| Compound | Symmetry | System | Functional | Remark | Density of states within about 0.2 eV of the Fermi level [states/eV per atom] |
|---|---|---|---|---|---|
| CuAl$_4$(10$\bar{1}$1) surface | R$\bar{3}$m | 4.9 Å film | HSE06 | doubtful | 0.248 |